DFT results

## (11-20)-oriented PtRbO6I surface (P312), 5.2 Å film
MACE-MPA-0 (machine-learned potential) results
surface energy: 0.66 J/m2

## (001)-oriented Ni8PtCo2 surface (C2/m), 10.7 Å film
BEEF-vdW results
remark: doubtful: it includes the strain energy of another functional's geometry
surface energy: 2.45 J/m2

## (110)-oriented In2Sc3Mg surface (P4/mmm), 10.0 Å film
r2SCAN results
surface energy: 1.12 J/m2

## (100)-oriented GaInTe3 surface (C2), 6.4 Å film
MACE-MPA-0 (machine-learned potential) results
surface energy: 0.20 J/m2